Computed values

Calculations on neutral V(Ga) (site 2 of 2) in In5Ga2AlN8 (P3m1, no. 156) (48-atom supercell, referenced to the pure elements) with SevenNet-0 (machine-learned potential) yield an E_f of 6.17 eV.